Computed values

compound  symmetry  system  functional  remark  result  expt.
AlBNP  P-6m2, No. 187  (0001)-plane biaxial strain: -2.4%  PET-OMat-S+D3(BJ) (machine-learned potential)  -  strain energy Es 33.39 meV/atom; ⟨σ∥⟩ (tension positive) -16.55 GPa  -
Al₆Se₇  P2₁/m, No. 11  at the lattice parameters of In₆Se₇  PBE  -  hole effective mass mh* harmonically averaged over directions 0.957 m₀  -
Na₄CuPdF₈  P-1, No. 2  -  r2SCAN  -  longest Na bond length in the first coordination shell 2.657 Å  -
PtCo₃Si₄  Amm2, No. 38  strained +1.12% in shear between [100] and [001]  MACE-MPA-0 (machine-learned potential)  -  strain energy Es 0.406 meV/atom; shear stress 0.969 GPa  -
YGe₂SbTe₅  P3m1, No. 156  under uniaxial strain of +0.8% in the [0001] direction  LDA  -  cell volume per atom 28 Å3/atom  -
Sn₅C₃  P-43m, No. 215  -  PBE+D3  -  cell volume per atom 21 Å3/atom  -
FePt₂Ni  Cmmm, No. 65  -  PBEsol  -  cell volume per atom 13 Å3/atom  -
K2TaNbO6  P4mm  -1.5% uniaxial strain along [100]  PBE  -  cell length c 8.309 Å; ρ_calc 5.642 g/cm³; mean nearest-neighbor separation 2.107 Å; minimum distance from O to its nearest neighbors 1.864 Å; longest O bond length in the first coordination shell 2.015 Å; avg. transverse strain εT 0.602 %  -
InGa₆As₇  R3m, No. 160  -  PBEsol  -  cell volume per atom 23 Å3/atom  -
SrScFeMnO6  R3  -  PET-OMat-S (machine-learned potential)  without LO-TO splitting  top zone-centre optical mode 612 cm⁻¹  -
1T-PtSe2  P-3m1  +1% biaxial strain in the (0001) plane  vdW-DF-cx  -  calculated energy band gap 0.0 eV  PtSe2 (1T, P-3m1): band gap = 0.62 eV (film, bilayer, scanning tunneling spectroscopy)
AgPtAu₂  P-6m2, No. 187  -  r2SCAN  -  cell volume per atom 17 Å3/atom  -